| Compound | System | Functional | Remark | In 1s BE shift (initial state only) vs. mean In BE of the defect-free film [eV] | Initial-state ΔBE(In 1s) vs. the same atom without the defect [eV] |
|---|---|---|---|---|---|
| amorphous InGaZnO₄ generated with a cooling rate of 3 K/ps | In atom (neighbours O at 2.05, 2.07, 2.13, 2.30, 2.39 and 2.51 Å; nearest metal Zn at 2.94 Å; 2.57 Å from the defect) at an O vacancy (charge +2; the missing O was bonded to 3 In; nearest metals In at 2.3 Å, In at 2.6 Å, In at 2.7 Å, Ga at 2.8 Å and Ga at 3.1 Å) | DFT (r2SCAN) | not checked against measurements; a learned potential made the glass; without the cell's charged background, about 0.2 eV higher per unit of positive charge; with the core hole its sign may differ | 0.71 | 0.90 |